Calculated properties

formula	system	theory	remark	result
Al2O3 (amorphous, 7.2 surface OH per nm²)	N atom (bonded to 2 H and C, and to Al of the surface) of intact adsorbed tBuNH2, adsorbate coverage of 0.90 per nm²	HSE06 ΔSCF on r²SCAN+rVV10 geometries	one small patch, and a learned potential made the glass; the surface is metastable, as it has a lower form	N 1s core-level binding energy (CLBE, from the surface's pre-adsorption vacuum level, aligned to one measured peak) 405.74 eV
pristine (-111) facet of m-HfO2	N atom (bonded to 2 C and Hf, and to Hf of the surface; one of 2 alike) of intact adsorbed Hf(NMe2)4, adsorbate coverage of 0.76 per nm²	PBEsol ΔSCF on r²SCAN+rVV10 geometries	its lab check passed, but had no case like this	N 1s core-level binding energy (CLBE, from the surface's pre-adsorption vacuum level, aligned to one measured peak) 403.01 eV
α-cristobalite SiO2(101) slab with single (Q3) silanols at a coverage of 4.9 nm⁻²	N atom (in C9H17N2Zr; bonded to 2 C and Zr; accepting an H bond from O; one of 2 alike) of the adsorbed product of the step O-H* + ZrCp(NMe2)3 → O-Zr(C5H5)(NMe2)2* + HNMe2, adsorbate coverage of 0.61 per nm²	HSE06 ΔSCF on r²SCAN+rVV10 geometries	its lab check passed, but had no case like this; the product may have lower forms	N 1s core-level binding energy (CLBE, from the surface's pre-adsorption vacuum level, aligned to one measured peak) 403.51 eV
pristine iridium (111) substrate	N atom (in C4H13NSi2; bonded to H and 2 Si, and to Ir of the surface) of reacted SiMe3(NHSiMe3) (split into C4H13NSi2 (on Ir) and 2 × CH3 (on Ir)), adsorbate coverage of 0.98 per nm²	r²SCAN ΔSCF on r²SCAN+rVV10 geometries	its lab check passed, but had no case like this; other products may be lower	E_B(N 1s) (E_F = 0, calibrated to one experimental line) 398.01 eV
Ge(100)-(2×1), with one OH and one H on each dimer, and every OH on the same side of the row	N atom (in C6H18HfN3; bonded to 2 C and Hf; one of 3 alike) of the adsorbed product of the step O-H* + Hf(NMe2)4 → O-Hf(NMe2)3* + HNMe2, coverage 0.78 per nm²	r²SCAN ΔSCF on r²SCAN+rVV10 geometries	its lab check passed, but had no case like this; the product may have lower forms	N 1s core-level binding energy (CLBE, from the surface's pre-adsorption vacuum level, aligned to one measured peak) 402.56 eV
pristine ruthenium (0001) substrate	N atom (bonded to 2 C, and to Ru of the surface) of intact adsorbed 1,2,4-triazole, adsorbate coverage of 0.99 per nm²	PBEsol ΔSCF on r²SCAN+rVV10 geometries	its lab check passed, but had no case like this	E_B(N 1s) (E_F = 0, calibrated to one experimental line) 398.53 eV
amorphous HfO2 sandwiched between TaN(001) electrodes with 4.8 additional O atoms/nm²	N atom (bonded to 6 Ta at 2.17 to 2.30 Å; 3.1 Å from the defect's centre; 2.2 Å into the electrode from the electrode's outer plane) at an N vacancy (4.4 Å into the electrode from the electrode's outer plane) in a stack	r²SCAN ΔSCF	atoms' shifts narrowly missed their lab check; one small model of the interface; the stack has a lower, rebuilt form	E_B(N 1s) relative to E_F, calibrated to one measured peak 398.08 eV; E_B(N 1s) − mean E_B(N 1s, defect-free electrode interior) 0.06 eV
TiN(111)–orthorhombic Hf0.5Zr0.5O2–TiN(111) sandwich structure with its oxygen content raised by 5.6 atoms/nm²	N atom (bonded to 5 Ti at 2.00 to 2.15 Å; 2.1 Å from the defect's centre; 1.1 Å into the electrode from the electrode's outer plane that the polarization points towards) (the lower in binding energy of 2 such) at a Ti vacancy (in the electrode's outer plane that the polarization points towards) in a stack	PBEsol ΔSCF on r²SCAN geometries	atoms' shifts narrowly missed their lab check; one small model of the interface; the oxide has a head-to-head domain wall	E_B(N 1s) relative to E_F, calibrated to one measured peak 397.15 eV; E_B(N 1s) − mean E_B(N 1s, defect-free electrode interior) -0.09 eV; initial-state N 1s CLS vs. the mean electrode-interior line without the defect -0.13 eV; core-hole relaxation part of the N 1s chemical shift with respect to the average line inside the electrode in the pristine structure 0.04 eV
pristine (10-10) facet of β-phase Si3N4	surface N atom (bonded to 2 Si, and to Al of the adsorbate; level with the adsorbate-free surface's top heavy atom; one of 2 alike) beside reacted AlMe2Cl (split into CH3Al (on N), CH3 (on Si) and Cl (on Si)), adsorbate coverage of 0.76 per nm²	PBEsol ΔSCF on r²SCAN+rVV10 geometries	its lab check passed, but had no case like this; other products may be lower	N 1s core-level binding energy (CLBE, from the surface's pre-adsorption vacuum level, aligned to one measured peak) 402.73 eV; N 1s CLS relative to the substrate component -0.93 eV
a-HfO2 on a-In2O3	added N atom (bonded to 1 H at 1.02 Å, 1 O at 1.40 Å and 2 In at 2.13 to 2.16 Å; 1.1 Å into the amorphous In2O3 from the interface) at an O vacancy with added NH (charge +2; 1.3 Å into the amorphous In2O3 from the interface) in a stack	r²SCAN ΔSCF on HSE06 geometries	atoms' shifts narrowly missed their lab check; one small model of the interface; includes a wider rearrangement of the stack	N 1s binding energy relative to the valence band maximum of amorphous In2O3, calibrated to one measured peak 397.89 eV
pristine cobalt (0001) substrate	N atom (in N2; bonded to N) of reacted N2O (split into N2 (on Co) and O (on Co)), adsorbate coverage of 1.19 per nm²	PBEsol ΔSCF on r²SCAN+rVV10 geometries	other products may be lower	E_B(N 1s) (E_F = 0, calibrated to one experimental line) 398.90 eV
AlN(0001), with NH2 on three in four of the top Al atoms and NH3 on the rest	surface N atom (bonded to 3 H and Al; donating 3 H bonds to N; level with the surface's top heavy atom; one of 3 alike)	PBEsol ΔSCF on r²SCAN+rVV10 geometries	its lab check passed, but had no case like this; the slab has an unscreened polarization field	N 1s CEBE (vs. vacuum, calibrated to one measured line) 403.27 eV
uncovered (111) face of CoSi2 with a terminal silicon–cobalt–silicon trilayer	N atom (bonded to 2 H and C, and to Si of the surface) of intact adsorbed tBuNH2, adsorbate coverage of 0.91 per nm²	r²SCAN ΔSCF on r²SCAN+rVV10 geometries	its lab check passed, but had no case like this	E_B(N 1s) (E_F = 0, calibrated to one experimental line) 400.24 eV
Si(100)-p(2×2) (clean, buckled dimers)	N atom (in H8NSi3; bonded to 3 Si) of reacted trisilylamine (split into H8NSi3 (on Si) and H (on Si)), adsorbate coverage of 0.85 per nm²	PBEsol ΔSCF on r²SCAN+rVV10 geometries	its lab check passed, but had no case like this; other products may be lower	N 1s core-level binding energy (CLBE, from the surface's pre-adsorption vacuum level, aligned to one measured peak) 403.35 eV
pristine aluminum (111) substrate	N atom (in C6H18HfN3; bonded to 2 C and Hf; one of 2 alike) of the adsorbed product of the step Hf(NMe2)4 → Hf(NMe2)3* + NMe2*, adsorbate coverage of 0.91 per nm²	RPBE ΔSCF on r²SCAN+rVV10 geometries	its lab check passed, but had no case like this; the product may have lower forms; the hole is probably overscreened in this small cell	E_B(N 1s) (E_F = 0, calibrated to one experimental line) 398.26 eV
pristine NiSi(010) in the Pnma setting with b as the smallest lattice parameter	N atom (bonded to O, and to Si and Ni of the surface) of intact adsorbed NO, adsorbate coverage of 0.89 per nm²	PBEsol ΔSCF on r²SCAN+rVV10 geometries	its lab check passed, but had no case like this; the thin slab distorts; the surface is metastable, as it has a lower form; at best metastable, as a reacted form is lower	E_B(N 1s) (E_F = 0, calibrated to one experimental line) 398.19 eV